Computed values

formula  symmetry  method  remark  directional harmonic mean hole mass ⟨1/m_h*⟩⁻¹ [m_e]
rhombohedral Li₄NCl  R3̄m  PBE  doubtful  0.972